Calculated properties

Within HISS, ZrPSe (Immm) is found to have a density of states N(E) averaged over approximately EF ± 0.2 eV of 0.120 states/eV per atom.